Computed values

Q: What does hybrid DFT (HSE06) give for ScPS in #129 (remark: doubtful)?
A: The lowest q = 0 optical phonon frequency ν_opt (minus sign if imaginary) is -400.7 1/cm.

Q: What does DFT (r2SCAN) give for LiZn2ScSe4 in I-42m (on the lattice of LiZn2GaSe4)?
A: The lowest q = 0 optical phonon frequency ν_opt (minus sign if imaginary) is 64.74 1/cm.

Q: What does DFT (r2SCAN) give for hexagonal Co3N (ε_[0001] = +0.75%, uniaxial) (remark: doubtful: the result may have an error that comes from the set-up or the analysis)?
A: The lowest q = 0 optical phonon frequency ν_opt (minus sign if imaginary) is -677.6 1/cm.

Q: What does hybrid DFT (HSE06) give for LuTaSe4 in #13 (ε_[010] = -2%, uniaxial)?
A: The lowest q = 0 optical phonon frequency ν_opt (minus sign if imaginary) is 50.51 1/cm.

Task: estimate the DFT (r2SCAN) result for BeAg2HfTe3Se in P1.
Answer: lowest q = 0 optical phonon frequency ν_opt (minus sign if imaginary) 29.11 1/cm

Task: estimate the DFT-PBEsol result for Hf4ZrCu in #123.
Answer: lowest q = 0 optical phonon frequency ν_opt (minus sign if imaginary) 47.74 1/cm, phonon contribution to the basal-plane electrical resistivity at 300 K 47.48 μΩ-cm, 300 K lattice-scattering resistivity along c 97.32 μΩ-cm, dimensionless electron–phonon coupling λ_el-ph 0.756 and conduction-electron mean free path at 300 K 2.358 nm

Q: What does DFT (r2SCAN) give for NbFePt2 in #123 (same cell size and shape as NbZnPt2)?
A: The lowest q = 0 optical phonon frequency ν_opt (minus sign if imaginary) is 72.82 1/cm.

Q: What does DFT-PBEsol give for Mg4AsPN6 in Cm?
A: The lowest q = 0 optical phonon frequency ν_opt (minus sign if imaginary) is 207.3 1/cm, the ε_∞ (isotropic average) is 4.544 and the long-wavelength index of refraction (isotropic average) is 2.132.

Task: estimate the BEEF-vdW result for beta-MoSi2 in P6222 (-1.2% biaxial strain in the (10-10) plane).
Answer: lowest q = 0 optical phonon frequency ν_opt (minus sign if imaginary) 193.1 1/cm

Q: What does DFT (r2SCAN) give for orthorhombic ZrMo2O8 (ε = +2% along [001], all other strain components zero)?
A: The lowest q = 0 optical phonon frequency ν_opt (minus sign if imaginary) is 38.07 1/cm, the ε_∞ (isotropic average) is 3.412 and the long-wavelength index of refraction (isotropic average) is 1.847.

Task: estimate the SOGGA11 result for VNi in #123.
Answer: lowest q = 0 optical phonon frequency ν_opt (minus sign if imaginary) 187.4 1/cm

Q: What does hybrid DFT (HSE06) give for MgScPt in Cmcm (-3% biaxial strain in the (001) plane)?
A: The lowest q = 0 optical phonon frequency ν_opt (minus sign if imaginary) is 64.78 1/cm.

Task: estimate the DFT-PBEsol result for Pb3SeTe2 in Immm (on the lattice of Ba3SeTe2).
Answer: lowest q = 0 optical phonon frequency ν_opt (minus sign if imaginary) -79.15 1/cm

Q: What does MACE-MPA-0 (machine-learned potential) give for half-Heusler HfIrAs?
A: The lowest q = 0 optical phonon frequency ν_opt (minus sign if imaginary) is 153.7 1/cm.

Q: What does SevenNet-l3i5 (machine-learned potential) give for SnGe2SiO8 in Immm?
A: The lowest q = 0 optical phonon frequency ν_opt (minus sign if imaginary) is -157.0 1/cm.

Q: What does hybrid DFT (HSE06) give for Ti4AuAg in #65?
A: The lowest q = 0 optical phonon frequency ν_opt (minus sign if imaginary) is 51.86 1/cm.

Q: What does DFT (LDA) give for NiAlGe in #216 (at 4 GPa)?
A: The lowest q = 0 optical phonon frequency ν_opt (minus sign if imaginary) is 224.1 1/cm.

Q: What does hybrid DFT (HSE06) give for IrCuZnSn in #119?
A: The lowest q = 0 optical phonon frequency ν_opt (minus sign if imaginary) is 91.45 1/cm.

Task: estimate the rVV10 result for Pt3SSe3Te2 in #156.
Answer: lowest q = 0 optical phonon frequency ν_opt (minus sign if imaginary) 23.57 1/cm

Task: estimate the DFT-PBEsol result for ordered Ga0.6Al0.4P in #160.
Answer: lowest q = 0 optical phonon frequency ν_opt (minus sign if imaginary) 55.82 1/cm, average lattice thermal conductivity at 300 K 43.76 W/mK, lattice thermal conductivity κ_⊥ (normal to c) at 300 K 50.55 W/mK and average κ_L at 300 K (isotopically pure) 44.98 W/mK

Task: estimate the DFT (r2SCAN) result for Cd3Zn2Se3STe in Cm (+1% uniaxial strain along [010]).
Answer: lowest q = 0 optical phonon frequency ν_opt (minus sign if imaginary) 33.55 1/cm

Q: What does hybrid DFT (HSE06) give for In3SbTe2 in #139?
A: The lowest q = 0 optical phonon frequency ν_opt (minus sign if imaginary) is 30.11 1/cm.

Q: What does HSE06+D3(BJ) give for BiInSb2S6 in Cm (at 8 GPa)?
A: The lowest q = 0 optical phonon frequency ν_opt (minus sign if imaginary) is 61.70 1/cm.

Q: What does SevenNet-0 (machine-learned potential) give for Cd2Au3Si in #166 (remark: doubtful: it relaxed to a cell whose proportions differ from the given one's by over 8%)?
A: The lowest q = 0 optical phonon frequency ν_opt (minus sign if imaginary) is -37.82 1/cm.